First-principles data

- Pd2CuAl (Pmmm): r2SCAN mean density of states in a window of roughly ±0.4 eV centred on E$_{F}$ 0.287 states/eV per atom